Computed values

With r²SCAN+rVV10, we obtain for an isolated slab with 4 metal-atom layers built from bulk antipolar Pbca Hf₀.₅Zr₀.₅O₂ in the (211) orientation (indexing cell: 10.0 × 5.2 × 5.1 Å, cation order: alternating Hf/Zr planes, adsorbates: none) (remark: not checked against measurements) a mean bond distance from O to its 2 nearest-neighbor cations at the surface where the vacuum level is lower of 1.99 Å, a ⟨q_Bader⟩ of O bound to 2 cations at the lower-E_vac surface of -1.26 e, a mean bond distance from O to its 3 nearest-neighbor cations at the surface where the vacuum level is lower of 2.16 Å, a ⟨q_Bader⟩ of O bound to 3 cations at the lower-E_vac surface of -1.34 e, a mean bond distance from O to its 4 nearest-neighbor cations at the surface where the vacuum level is lower of 2.18 Å and a ⟨q_Bader⟩ of O bound to 4 cations at the lower-E_vac surface of -1.34 e.

With r²SCAN+rVV10, we obtain for a freestanding (111)-oriented monoclinic HfO₂ (P21/c) thin film with a thickness of 4 cation layers (nothing adsorbed on either face) (remark: not checked against measurements) an average metal–oxygen bond distance for surface O bonded to 2 cations of 1.99 Å, an average Bader charge of 2-fold coordinated surface O of -1.26 e, an average metal–oxygen bond distance for surface O bonded to 3 cations of 2.14 Å, an average Bader charge of 3-fold coordinated surface O of -1.33 e, an average metal–oxygen bond distance for surface O bonded to 4 cations of 2.20 Å and an average Bader charge of 4-fold coordinated surface O of -1.34 e.

Calculations on a t-ZrO₂ (100) slab in vacuum (P42/nmc, 8 cation layers) (indexed with a = 3.6 Å, b = 3.6 Å, c = 5.2 Å, clean slab biaxially strained by -3%) with r²SCAN+rVV10 (remark: not checked against measurements; the film left that phase as it relaxed, and what it became depends on the search) yield an average metal–oxygen bond distance for surface O bonded to 2 cations of 2.04 Å, an average Bader charge of 2-fold coordinated surface O of -1.24 e, an average metal–oxygen bond distance for surface O bonded to 3 cations of 2.13 Å and an average Bader charge of 3-fold coordinated surface O of -1.31 e.